Compound, Symmetry, Theory, Energy of mixing from SiO2 and GeO2 in the P42/mnm structure [meV/atom]
SiGeO₄, I4₁md, LDA, 23.04